First-principles data

HSE12s predicts that the (100) surface of CoNiInSb in P21 (4.9 Å film) has a calculated bandgap of 0.00 eV.
r2SCAN+rVV10 predicts that a two-dimensional (2D) nanosheet of MnTe2S6 in C2/m, #12 (1 layer) has an E_form of -0.20 eV per atom.
DFT (PBEsol) predicts that Mg2YCu9 in R-3m, #166 has an E_form of -0.17 eV per atom.
MACE-MPA-0 (machine-learned potential) predicts that Bi2InS4I in C2/m has a softest optical mode frequency at q = 0 (negative if unstable) of 35.46 cm⁻¹.
HSE06 hybrid DFT predicts that vanadium on the cadmium site in stannite-type Cu2CdSiTe4 (1 in 4) (remark: doubtful: the run may have ended in a false, metastable or unconverged electronic or spin state) has a calculated widest gap in the density of states around E_F of 0.457 eV and a calculated ε(lowest unoccupied) − ε(highest occupied) of 0.000 eV.
DFT (PBEsol) predicts that the (100) NiSe surface in P4_2/mnm, #136 (9.6 Å film) has a calculated bandgap of 0.00 eV.
HSE06 hybrid DFT predicts that sulfur on the oxygen site (S_{O}) in tetragonal rutile VO2 (1 in 16) has a N(E) within ~0.4 eV of E_F of 0.001 states/eV per atom, a net spin magnetisation per cell of 8 μ_B and a largest on-site spin moment of 1.181 μ_B.
r2SCAN meta-GGA predicts that aluminum on the gallium site (Al_{Ga}) in Sc4Rh2PtGa in R-3m, #166 (1 in 4) has a N(E) within ~0.4 eV of E_F of 0.518 states/eV per atom.
PBEsol+D3 predicts that the (11-20) SrCa2N2 surface in P-3m1, #164 (5.9 Å film) has a calculated minimum direct energy gap of 0.618 eV.
DFT (PBEsol) gives the (110) B2 VRu surface in Pm-3m, #221 (12.6 Å film) a vacuum work function of 4.75 eV.
DFT (PBEsol) gives a neutral interstitial oxygen atom (O_{i}) in La2YRh4Sb3 in P-4m2, #115 (30-atom cell, from the pure elements) a defect formation energy of -3.79 eV.
HSE06 hybrid DFT predicts that NbMo2Se2Te4 in P3m1, #156 has a N(E) within ~0.4 eV of E_F of 0.423 states/eV per atom.
PET-MAD-S 1.6 (machine-learned potential) gives TiNbCAs in P-3m1, #164 an elastic tensor component C44 of 152.9 GPa, a Hill-averaged Poisson ratio of 0.215, an aggregate compressional wave velocity V_P of 6.904 km/s, a speed of sound (shear waves, polycrystal) of 4.161 km/s and a Θ_D (elastic) of 570.5 K.
DFT (PBEsol) predicts that BaPt3 in R-3m, #166 has a N(E) within ~0.4 eV of E_F of 0.485 states/eV per atom.
WC gives a neutral interstitial carbon atom (C_{i}) in ZnAl in P4/nmm, #129 (32-atom cell) (remark: doubtful) a N(E) within ~0.4 eV of E_F of 0.312 states/eV per atom.
r2SCAN meta-GGA predicts that sulfur on the oxygen site (S_{O}) in NaO in P6_3/mmc, #194 (1 in 16) (remark: doubtful) has a substitutional energy of 0.73 eV.
HSE12 gives Ni substituting for Ir in Ti5TaIr2 in P-4m2 (1 in 8) a N(E) within ~0.4 eV of E_F of 0.606 states/eV per atom.
HSE06 hybrid DFT predicts that the (001) surface of Sc2S3 in Fddd (5.5 Å film) has a valence band maximum below the vacuum level of 6.01 eV.
PET-OMAD-S (machine-learned potential) gives HfNb2CN2 in I4mm, #107 a V/N of 11.0 A^3/atom.
DFT (PBEsol) gives the (100) Cs2CuAuCl6 surface in I4/mmm, #139 (3.6 Å film) a valence band maximum below the vacuum level of 5.32 eV.
PBEsol+DMFT gives ZrV2N4 in Cmcm, #63 a highest long-lived on-site d-electron moment in the paramagnetic (PM) phase of 0.278 μ_B, a largest instantaneous d-shell magnetic moment of 1.640 μ_B and a mass enhancement m*/m of 1.363.
HSE06 hybrid DFT predicts that the (10-11) Co5Te6 surface in R-3, #148 (5.4 Å film) (remark: doubtful: it includes the strain energy of another functional's geometry) has a surface energy of 0.68 J m-2.
r2SCAN+D3(BJ) gives a two-dimensional (2D) nanosheet of Nb2W2O11 in R-3m, #166 (2 layers) a cleavage energy E_cl of 0.59 J m-2.
DFT-LDA predicts that a neutral vacancy on the vanadium sublattice (v_{V}) in TiV2MoO10 in P4, #75 (28-atom cell, from the pure elements) (remark: doubtful: it includes the strain energy of another functional's geometry) has a defect formation energy of 11.05 eV.
vdW-DF2 predicts that Zn substituting for Tl in PbTl2OsO6 in R-3 (1 in 6) has a substitutional energy of -0.10 eV.
r2SCAN meta-GGA predicts that Tl2InTiCl6 in R-3, #148 has a V/N of 29.4 A^3/atom.
HSE12s gives the (100) ordered Rb0.5Li0.5Cl surface in P4/nmm, #129 (9.4 Å film) a conduction band minimum below the vacuum level of 1.31 eV.
r2SCAN meta-GGA predicts that a (001) slab of DyTiGe (about 8 Å thick, with Lu for the outermost Dy) has a vacuum work function of 2.97 eV.
PBEsol+DMFT predicts that silver on the iridium site (Ag_{Ir}) in TiFe2Ir in F-43m, #216 (1 in 8) has a highest long-lived on-site d-electron moment in the paramagnetic (PM) phase of 2.641 μ_B and a largest instantaneous d-shell magnetic moment of 2.840 μ_B.
HSE06 hybrid DFT predicts that Ga substituting for Sn in AuCu4Sn in F-43m (1 in 4) (remark: doubtful) has a substitutional energy of 0.05 eV.
HSE06 hybrid DFT gives Ti2Ni2GeSi in Pmc2_1, #26 a N(E) within ~0.4 eV of E_F of 0.237 states/eV per atom.
r2SCAN meta-GGA gives Ga substituting for In in NbIn in I4/mmm (1 in 12) a substitutional energy of -0.11 eV.